DFT results

revTPSS run on Cs2KMoBr4Cl2 in I4/mmm, #139 (remark: doubtful: it includes the strain energy of another functional's geometry) finished: energy of mixing from Cs2KMoBr6 and Cs2KMoCl6 in the Fm-3m structure = 1.939 meV/atom